Compound & Space group & Method & Lowest ω$_{opt}$(Γ) (< 0 if imaginary) [cm⁻¹] \\
\hline
In$_{3}$AlAs$_{2}$Sb$_{2}$ & No. 156 & PBEsol & 25.90 \\